Calculated properties

Task: estimate the r²SCAN result for tetragonal SrLa2MgCo (P4/mmm).
Answer: L* (CIELAB colour) 78, CIELAB a* 1, CIELAB yellow-blue coordinate b* 0.00 and colour coordinate C* (CIELAB) 1

Task: estimate the r²SCAN result for tetragonal BaNi2Sn2 (P4/nmm).
Answer: L* (CIELAB colour) 73, CIELAB a* 3, CIELAB yellow-blue coordinate b* 9 and colour coordinate C* (CIELAB) 10